aqueous species In(C2H4NO2)(OH)(H2O)3⁺, distorted octahedral, singlet, ligand bound by 1 amine N and 1 carboxyl O; ligand, in any protonation state: glycinate | ωB97M-V/SMD//B3LYP-D4 with no outer waters | In partial atomic charge (IAO): 1.61 e | intrinsic atomic orbital charge on the glycinate ligand: -0.49 e | IAO charge on the hydroxide ligand: -0.61 e | mean IAO fragment charge per aquo ligand: 0.16 e | highest IAO charge on any H atom: 0.439 e
aqueous [In(C6H5N3)(H2O)5]³⁺, octahedral, singlet, ligand bound by 1 ring N, protonated at ring N; ligand, in any protonation state: benzotriazole | ωB97M-V/SMD//B3LYP-D4 with no outer waters | In partial atomic charge (IAO): 1.70 e | intrinsic atomic orbital charge on the benzotriazole ligand: 0.32 e | mean IAO fragment charge per aquo ligand: 0.20 e | highest IAO charge on any H atom: 0.449 e
aqueous species In(C2H4NO2)2(H2O)2⁺, octahedral, singlet, ligand bound by 2 amine N and 2 carboxyl O; ligand, in any protonation state: glycinate | ωB97M-V/SMD//B3LYP-D4 with no outer waters | In partial atomic charge (IAO): 1.59 e | mean intrinsic atomic orbital charge per glycinate ligand: -0.47 e | mean IAO fragment charge per aquo ligand: 0.17 e | highest IAO charge on any H atom: 0.442 e
aqueous [In(C2H3N3)2(H2O)4]³⁺, octahedral, singlet, ligand bound by 2 ring N, protonated at ring N ×2; ligand, in any protonation state: 1,2,4-triazole | ωB97M-V/SMD//B3LYP-D4 with no outer waters | In partial atomic charge (IAO): 1.63 e | mean intrinsic atomic orbital charge per 1,2,4-triazole ligand: 0.35 e | mean IAO fragment charge per aquo ligand: 0.17 e | highest IAO charge on any H atom: 0.447 e
aqueous species In(NO3)(OH)(H2O)4⁺, octahedral, singlet, ligand bound by 1 O; ligand, in any protonation state: nitrate | ωB97M-V/SMD//B3LYP-D4 with no outer waters | In partial atomic charge (IAO): 1.65 e | NO3 ligand charge (IAO): -0.71 e | mean IAO fragment charge per aquo ligand: 0.17 e | IAO charge on the hydroxide ligand: -0.61 e | highest IAO charge on any H atom: 0.443 e
aqueous species InF2(H2O)4⁺, singlet with an octahedral ligand arrangement | ωB97M-V/SMD//B3LYP-D4 with no outer waters (remark: a structure keeps a stray imaginary mode) | In partial atomic charge (IAO): 1.73 e | mean IAO ligand charge ⟨q(F)⟩: -0.71 e | mean IAO fragment charge per aquo ligand: 0.17 e | highest IAO charge on any H atom: 0.442 e
aqueous [In(C6H5O7)(OH)(H2O)2]⁻ ion, distorted octahedral, singlet, ligand bound by 1 alcohol OH and 2 carboxyl O, protonated at coordinated alcohol O; ligand, in any protonation state: citrate | ωB97M-V/SMD//B3LYP-D4 with no outer waters | In partial atomic charge (IAO): 1.58 e | intrinsic atomic orbital charge on the citrate ligand: -2.29 e | mean IAO fragment charge per aquo ligand: 0.16 e | IAO charge on the hydroxide ligand: -0.61 e | highest IAO charge on any H atom: 0.439 e
aqueous-phase [In(C6H15NO3)(H2O)3]3+, capped octahedral, singlet, ligand bound by 3 alcohol OH and 1 amine N, protonated at coordinated alcohol O ×3; ligand, in any protonation state: triethanolamine | ωB97M-V/SMD//B3LYP-D4 with no outer waters | In partial atomic charge (IAO): 1.56 e | intrinsic atomic orbital charge on the triethanolamine ligand: 0.89 e | mean IAO fragment charge per aquo ligand: 0.18 e | highest IAO charge on any H atom: 0.441 e